Task: estimate the r2SCAN result for an O atom (bonded to 2 Ga and 1 Zn; 2.88 Å from the defect) at an O vacancy holding one H (charge +1; as H on metal; the missing O was bonded to 1 Ga and 3 Zn; nearest metals Zn at 1.7 Å, Zn at 2.0 Å, Ga at 2.1 Å, Zn at 2.9 Å and Ga at 3.4 Å) in amorphous oxide of Ga and Zn in the atomic ratio 1:1 (remark: not checked against measurements; a learned potential made the glass; without the cell's charged background, about 0.2 eV higher per unit of positive charge; with the core hole its sign may differ).
Answer: O 1s BE shift (initial state only) vs. mean O BE of the defect-free film -0.44 eV and initial-state oxygen 1s core-electron binding energy minus that of the same atom without the defect 0.03 eV

Task: estimate the r2SCAN result for an In atom (bonded to 5 O; 3.31 Å from the defect) at an O vacancy (charge +2; the missing O was bonded to 3 Ga; nearest metals Ga at 1.6 Å, Ga at 2.4 Å, Ga at 3.1 Å, In at 3.3 Å and Ga at 3.6 Å) in amorphous oxide of In and Ga in the atomic ratio 1:5 (remark: not checked against measurements; a learned potential made the glass; includes a lasting rearrangement of the glass; without the cell's charged background, about 0.2 eV higher per unit of positive charge; with the core hole its sign may differ).
Answer: In 1s BE shift (initial state only) vs. mean In BE of the defect-free film 0.12 eV and initial-state indium 1s core-electron binding energy minus that of the same atom without the defect 0.33 eV

Task: estimate the r2SCAN result for an As vacancy near the interface of Al2O3 on In0.5Ga0.5As(110) (5.0 Å into the In0.5Ga0.5As from interface 1, the upper (110) face of In0.5Ga0.5As against Al2O3, at a site bonded to 2 Ga + 2 In, Fermi level at the VBM of In0.5Ga0.5As, against grey As) (remark: one site in one model; includes a wider rearrangement of the stack; not converged with the cell's size; not checked against measurements).
Answer: E^f (q = -2) 3.78 eV and E^f (q = -3) 4.44 eV

Task: estimate the RPBE on r²SCAN+rVV10 geometries result for a RuAl/Hf₀.₅Zr₀.₅O₂/RuAl capacitor (polar Pca2_1 (001) film, (110) electrodes, short-circuited) (8 cation planes thick, ordered alloy, CsCl-type RuAl strained to fit the film, abrupt single-domain model, polarization counted from cubic fluorite, with 1/2 O removed and 1/2 F added for each outermost cation at its top interface, polarized away from the top interface) (remark: not checked against measurements).
Answer: shift in the top-electrode electron injection barrier, referenced to the stoichiometric interface -0.10 eV

Q: What does r²SCAN ΔSCF on HSE06 geometries give for a Ga atom (bonded to 2 O at 1.78 to 1.95 Å and 2 N at 1.92 to 1.93 Å; 2.0 Å from the defect's centre; 0.7 Å into the GaN from the interface at the Ga face (0001) of GaN) at an N vacancy (charge -1; 1.3 Å into the GaN from the interface at the Ga face (0001) of GaN) in a stack of SiO₂ on the polar planes of GaN (remark: atoms' shifts narrowly missed their lab check; one small model of the interface; atoms move off their sites)?
A: The change in the same atom's Ga 2p binding energy on introducing the defect is -0.28 eV.

Task: estimate the HSE06 result for Ru substituting for C (Ru_C) in Si₂CN₄ [Aea2] (remark: a charge may not be stable; a further charge may be stable; the carriers may be the host's own).
Answer: upper limit of the stable charge-state range 2 e

Q: What does HSE06 give for a H–P defect pair (Hᵢ–P_Si) in zircon-type HfSiO₄ (charge -1, spin 1/2, about C1 symmetry, nucleus: O with 1 P at 1.70 Å and 2 Hf at 2.10 to 2.11 Å, 1.7 Å from the atom with the most spin) (remark: this charge is never the stable one)?
A: The smallest-magnitude principal value of the ¹⁷O hyperfine tensor is -20.4 MHz, the principal component of A(¹⁷O) with the second-largest magnitude is -20.9 MHz, the largest-magnitude principal value of the ¹⁷O hyperfine tensor is -52.6 MHz and the core correction A1c to the ¹⁷O Fermi-contact hyperfine coupling is 7.88 MHz.

Q: What does PW6B95-D3(BJ)//ωB97X-D3(BJ) give for the product complex of the gas-phase ligand exchange Cu(iPr-amd) + TiCl4 → CuCl + Ti(iPr-amd)Cl3 (singlet; iPr-amd: N,N'-diisopropylacetamidinate) (remark: not checked against measurements)?
A: The relative enthalpy at 298 K (vs. separated reactants) is -240.8 kJ mol⁻¹.